Simulation summary

HfO2 [Pca21], Ti on Hf's site, charge +2, spin 1, about C1 symmetry, nucleus: Hf with 7 O at 2.09 to 2.21 Å, 2.17 Å from the atom with the most spin | r2SCAN on HSE06 geometries (remark: a lower, rearranged state exists; the electron may be partly the host's own) | Voronoi spin population of the atom: -0.013 electrons